Computed values

## hexagonal Fe3Sn, sheared by +1.8% between the [11-20] and [0001] axes
SevenNet-0 (machine-learned potential) results
frequency of the lowest Γ-point optical mode (negative values denote imaginary frequencies): 71.14 1/cm

## YCuS2 (P2/m)
PET-OMAD-S (machine-learned potential) results
frequency of the lowest Γ-point optical mode (negative values denote imaginary frequencies): 92.36 1/cm